First-principles data

compound; symmetry; system; method; tensile surface stress averaged over directions [N/m]
cubic Rb2SnCl6 (111) surface; Fm-3m; top layer RbCl3, then Sn; r²SCAN+rVV10; 0.1
monoclinic Sr2ZnAl3 (010) surface; Cm; top layer Sr2ZnAl3, then Sr2ZnAl3; r2SCAN meta-GGA; 1.0